Simulation summary

According to PBE0-1/3, Au2GeHgS3Se (Cm, monoclinic) (remark: doubtful: it relaxed to a cell whose proportions differ from the given one's by over 8%) has an atomic volume of 25 Å3/atom.
According to GGA-PBEsol, the Ba-Ag-In compound Ba2AgIn7 (P-4m2, tetragonal) has an enthalpy of formation of -0.4 eV atom⁻¹.
According to HSE06+D3, cadmium bismuth sulfide (CdBi2S4) (R-3m, rhombohedral) has a calculated lowest direct band-gap energy E_dir of 1.673 eV.
According to PET-OMat-S+D3(BJ) (machine-learned potential), monoclinic arsenic(III) telluride (+1.5% shear deformation between [001] and [010]) has an E_strain of 0.761 meV/atom and a shear stress τ of 0.588 GPa.
At the AM05 level, the Mn-Ag-Al compound MnAg5Al (P4/mmm, tetragonal) (remark: doubtful: it includes the strain energy of another functional's geometry) shows an enthalpy of formation of 0.2 eV atom⁻¹.
At the WC level, Ti2PtAl3 (R-3m) shows a D(E) averaged from about 0.2 eV below to about 0.2 eV above E_F of 0.964 states/eV per atom.
According to evGW0@r²SCAN, NiO6SrTe (P312, trigonal) has a calculated energy band gap of 3.5 eV.
According to rVV10, C13H6F3I2N (P212121, orthorhombic) (under 2 GPa pressure) has a calculated lowest direct band-gap energy E_dir of 1.822 eV.
At the MS-B86bl level, tantalum manganese boride (TaMn2B4) (Immm, orthorhombic) shows a D(E) averaged from about 0.2 eV below to about 0.2 eV above E_F of 0.291 states/eV per atom, a spin polarization near E_F of -29.57 % and a largest atomic spin magnetic moment of 2.153 μB.
According to r2SCAN meta-GGA, palladium silver sulfide (Pd5Ag2S) (I4mm, tetragonal) has an enthalpy of formation of -0.1 eV atom⁻¹.
At the PET-OMAD-S (machine-learned potential) level, L12 Pd3Sn ((111)-plane biaxial strain: -1.5%) shows an E_strain of 6.670 meV/atom and a mean biaxial stress (tension positive) of -4.681 GPa.
According to r²SCAN+rVV10, barium yttrium manganese phosphide (BaYMn4P4) (P4/mmm, tetragonal) (under 3 GPa pressure) has a D(E) averaged from about 0.2 eV below to about 0.2 eV above E_F of 0.382 states/eV per atom, a spin polarization near E_F of -8.96 % and a largest atomic spin magnetic moment of 2.090 μB.
At the TASK level, strontium calcium thallium oxide (SrCa2Tl4O9) (R32, rhombohedral) shows a calculated lowest direct band-gap energy E_dir of 0.972 eV.
At the PBEsol+D3(BJ) level, SrCuSeF (P4/nmm) (+1.5% biaxial strain in the (001) plane) shows a m_e* of 0.26 mₑ.
At the r2SCAN meta-GGA level, Ca2FeMoO6 (Fm-3m) shows a volumetric mass density of 4.606 g cm⁻³, an average nearest-neighbour interatomic distance of 2.093 angstrom, an a-axis lattice constant of 7.791 angstrom and an average of the 12 shortest interatomic distances from the Ca site of 2.755 angstrom.
According to r2SCAN meta-GGA, potassium copper bromide (K2Cu3Br5) (C2/m, monoclinic) has a m_e* of 0.32 mₑ.